Simulation summary

SiO2 on the basal planes of 4H-SiC, C atom (bonded to 4 Si at 1.85 to 1.90 Å; 3.2 Å from the defect's centre; 1.4 Å into the 4H-SiC from the interface at the Si face (0001) of 4H-SiC) at Si on C's site (charge 0; 1.1 Å into the 4H-SiC from the interface at the Si face (0001) of 4H-SiC) in a stack by HSE06 ΔSCF (remark: atoms' shifts narrowly missed their lab check; one small model of the interface) => ΔBE (C 1s, same atom, with defect minus without) -0.09 eV
clean Rh(111), C atom (bonded to 3 C and Ru; C-C 1.45 to 1.51 Å, C-Ru 2.29 Å) of intact adsorbed Ru(EtCp)2, coverage 1.01 per nm² by PBEsol ΔSCF on r2SCAN+rVV10 geometries (remark: not checked against measurements; partly dissociated, with a bond stretched by over 18%) => core-level C 1s binding-energy shift (relative to C bonded to 3 C and Ru in gaseous Ru(EtCp)2, after adding the adsorbate-free surface's work function) -0.71 eV
hydroxylated (-111) surface of monoclinic HfO2 with 2.3 terminal and 2.3 bridging OH groups per nm², C atom (in C11H13Hf; bonded to 3 H and Hf) of the adsorbed product of the step O-H* + HfCp2Me2 → O-Hf(C5H5)2Me* + CH4, coverage 0.76 per nm² by PBEsol ΔSCF on r2SCAN+rVV10 geometries (remark: not checked against measurements; the product may have lower forms) => core-level C 1s binding-energy shift (relative to C bonded to 3 H and Hf in gaseous HfCp2Me2) -0.38 eV
clean Mo(110), C atom (bonded to H and 2 C, and to 3 Mo of the surface; one of 2 alike) of intact adsorbed (benzene)(1,3-cyclohexadiene)ruthenium, coverage 0.89 per nm² by RPBE ΔSCF on r2SCAN+rVV10 geometries (remark: not checked against measurements; partly dissociated, with a bond stretched by over 18%) => core-level C 1s binding-energy shift (relative to C bonded to H, 2 C and Ru in gaseous Ru(C6H6)(chd), 1.41, 1.42 and 2.24 Å from its heavy neighbours, after adding the adsorbate-free surface's work function) -1.27 eV
amorphous Al2O3 with 7.2 OH per nm², C atom (bonded to 4 C) of intact adsorbed tBuCOOH, coverage 0.90 per nm² by r2SCAN ΔSCF on r2SCAN+rVV10 geometries (remark: not checked against measurements; one small patch, and a learned potential made the glass; the surface is metastable, as it has a lower form) => core-level C 1s binding-energy shift (relative to C bonded to 4 C in gaseous tBuCOOH) 0.00 eV, initial-state part of the C 1s shift (relative to C bonded to 4 C in gaseous tBuCOOH) 0.72 eV, final-state (screening) part of the C 1s shift (relative to C bonded to 4 C in gaseous tBuCOOH) -0.72 eV
TiN(111), with a full layer of O in the places of the next N, and H on one O in three, C atom (in C6H19N2Si, which has no bond to the surface; bonded to 3 H and Si; C-Si 1.87 Å) of reacted SiMe2(NMe2)2 (turned into C6H19N2Si (with H from the slab, with no bond to the surface)), coverage 1.08 per nm² by r2SCAN ΔSCF on r2SCAN+rVV10 geometries (remark: not checked against measurements; an idealized termination; other products may be lower; a charge-transfer final state, so the main line may lie higher) => C 1s core-level shift relative to C bonded to 3 H and Si in gas-phase SiMe2(NMe2)2 after adding the work function of the adsorbate-free surface 0.29 eV, final-state (screening) part of the C 1s shift (relative to C bonded to 3 H and Si in gaseous SiMe2(NMe2)2, after adding the adsorbate-free surface's work function) -1.63 eV
clean W(110), C atom (in CO; bonded to O, and to 4 W of the surface) of reacted tricarbonyl(1,3-cyclohexadiene)ruthenium (split into C8H8O2Ru (on W) and CO (on W)), coverage 0.88 per nm² by RPBE ΔSCF on r2SCAN+rVV10 geometries (remark: not checked against measurements; other products may be lower) => core-level C 1s binding-energy shift (relative to C bonded to O and Ru in gaseous Ru(chd)(CO)3, after adding the adsorbate-free surface's work function) -3.29 eV
α-cristobalite SiO2(101) with 4.9 single silanols per nm², C atom (in C4H12NSi; bonded to N and 3 C) of the adsorbed product of the step O-H* + SiH2(NHtBu)2 → O-SiH2(NHtBu)* + tBuNH2, coverage 0.61 per nm² by r2SCAN ΔSCF on r2SCAN+rVV10 geometries (remark: not checked against measurements; the product may have lower forms) => core-level C 1s binding-energy shift (relative to C bonded to N and 3 C in gaseous SiH2(NHtBu)2) 0.29 eV, initial-state part of the C 1s shift (relative to C bonded to N and 3 C in gaseous SiH2(NHtBu)2) 0.78 eV, final-state (screening) part of the C 1s shift (relative to C bonded to N and 3 C in gaseous SiH2(NHtBu)2) -0.49 eV
clean Ir(111), C atom (in CHO; bonded to H and O, and to Ir of the surface) of reacted HCHO (split into CHO (on Ir) and H (on Ir)), coverage 0.98 per nm² by RPBE ΔSCF on r2SCAN+rVV10 geometries (remark: not checked against measurements; other products may be lower) => C 1s core-level shift (CLS) referenced to C coordinated by 2 H and O in gas-phase HCHO, aligned to the vacuum level by adding the adsorbate-free surface's work function -4.00 eV
hydroxylated monoclinic ZrO2(-111) surface (4.5 bridging OH/nm²), C atom (in C4H9S; bonded to 2 H, C and S) of reacted BuSH (split into C4H9S (on Zr) and H (on O)), coverage 0.75 per nm² by HSE06 ΔSCF on r2SCAN+rVV10 geometries (remark: not checked against measurements; other products may be lower) => core-level C 1s binding-energy shift (relative to C bonded to 2 H, C and S in gaseous BuSH) -1.94 eV
clean Ru(0001), C atom (bonded to 3 H and Si; one of 3 alike) of intact adsorbed SiMe3(NMe2), coverage 0.99 per nm² by r2SCAN ΔSCF on r2SCAN+rVV10 geometries (remark: not checked against measurements; the hole is probably overscreened in this small cell; a charge-transfer final state, so the main line may lie higher) => C 1s binding energy plus the adsorbate-free surface's work function, minus the 1s binding energy of C bonded to 3 H and one Si in gas-phase Me3SiNMe2 0.56 eV, final-state component of the C 1s CLS vs C bonded to 3 H and Si in Me3SiNMe2(g), with the adsorbate-free surface work function Φ added -1.34 eV
silicon (100) surface in the 2×1 reconstruction with one hydrogen atom bonded to each dimer atom, C atom (in C2H6Ga; bonded to 3 H and Ga; one of 2 alike) of reacted GaMe3 (split into C2H6Ga (on Si) and CH3 (on Si)), coverage 0.85 per nm² by HSE06 ΔSCF on r2SCAN+rVV10 geometries (remark: not checked against measurements; other products may be lower) => C 1s XPS chemical shift vs. gas-phase Ga(CH3)3 (C bonded to 3 H and Ga) -1.01 eV
clean RuAl(110) surface, C atom (bonded to H, C and 2 Co) of intact adsorbed dicobalt hexacarbonyl tert-butylacetylene, coverage 1.00 per nm² by r2SCAN ΔSCF on r2SCAN+rVV10 geometries (remark: not checked against measurements; at best metastable, as a reacted form is lower) => core-level C 1s binding-energy shift (relative to C bonded to H, C and 2 Co in gaseous CCTBA, after adding the adsorbate-free surface's work function) -1.99 eV, initial-state part of the C 1s shift (relative to C bonded to H, C and 2 Co in gaseous CCTBA, after adding the adsorbate-free surface's work function) -0.16 eV, final-state (screening) part of the C 1s shift (relative to C bonded to H, C and 2 Co in gaseous CCTBA, after adding the adsorbate-free surface's work function) -1.83 eV
beta-Si3N4 (0001) (clean surface), C atom (in CH3O; bonded to 3 H and O) of reacted MeOH (split into CH3O (on Si) and H (on N)), coverage 0.67 per nm² by r2SCAN ΔSCF on r2SCAN+rVV10 geometries (remark: not checked against measurements; the surface is metastable, as it has a lower form; other products may be lower) => C 1s XPS chemical shift from C bound to 3 H and one O in gaseous methanol -1.12 eV, initial-state part of the C 1s shift (relative to C bonded to 3 H and O in gaseous MeOH) 0.30 eV, final-state (screening) part of the C 1s shift (relative to C bonded to 3 H and O in gaseous MeOH) -1.42 eV
clean Cu(111), C atom (bonded to O and Co, and to Cu of the surface; one of 2 alike) of intact adsorbed CoCp(CO)2, coverage 1.14 per nm² by RPBE ΔSCF on r2SCAN+rVV10 geometries (remark: not checked against measurements) => C 1s core-level shift (CLS) referenced to gaseous CpCo(CO)₂ (C bonded to O and Co) after addition of the adsorbate-free substrate's work function -2.11 eV
bare TiSi2 (001) substrate (C54 phase), C atom (bonded to 2 O and C, and to Si of the surface) of intact adsorbed acetic acid, coverage 0.64 per nm² by RPBE ΔSCF on r2SCAN+rVV10 geometries (remark: not checked against measurements; the thin slab distorts; the surface is metastable, as it has a lower form) => ΔBE(C 1s) vs. C bonded to 2 O and C in AcOH(g) after adding Φ of the adsorbate-free surface -4.13 eV